formula & symmetry & functional & powder d_eff [pm/V] & max. d_SHG (all polarizations parallel) [pm/V] & Miller's ratio [pm/V] \\
\hline
KNaGeO3 & Pna21, No. 33 & r2SCAN & 0.32 & 0.56 & 0.066 \\
SrZnF4 & Cmc21 & r2SCAN & 0.07 & 0.10 & 0.032 \\
magnesium gallium aluminum sulfide (MgGaAlS4) & I-4, No. 82 & r2SCAN & 6.66 & 9.09 & 0.153 \\
CdZnTeSe & R3m, No. 160 & r2SCAN & 40.2 & 57.7 & 0.175 \\
barium magnesium titanium nitride (BaMg3TiN4) & Cm, No. 8 & r2SCAN & 15.1 & 21.3 & 0.130 \\
Mg4Se3S & Pmn21 & r2SCAN & 1.12 & 1.29 & 0.036 \\
BeCN2 & I-42d, No. 122 & r2SCAN & 0.18 & 0.25 & 0.011 \\
lithium oxide (Li2O2) & P-6m2, No. 187 & r2SCAN & 0.92 & 1.34 & 0.176 \\
In2GeTe4 & I-4, No. 82 & r2SCAN & 175 & 240 & 0.185 \\
silver magnesium titanium selenide (Ag2MgTiSe4) & I-4, No. 82 & r2SCAN & 61.0 & 83.3 & 0.230 \\
K2HAsO4·6H2O & Cc, No. 9 & r2SCAN & 0.40 & 0.82 & 0.243 \\
SiC & P3m1, No. 156 & r2SCAN & 6.59 & 9.45 & 0.038 \\
gallium sulfide (Ga2S3) & I41md, No. 109 & r2SCAN & 2.91 & 6.57 & 0.058 \\
bismuth aluminum selenide (BiAlSe3) & Ama2, No. 40 & r2SCAN & 13.4 & 20.0 & 0.047 \\
Sr2Ca2BiSbO & I4mm & r2SCAN & 1.44 & 2.94 & 0.004 \\
magnesium indium aluminum telluride (MgInAlTe4) & I-4, No. 82 & r2SCAN & 44.0 & 60.1 & 0.196 \\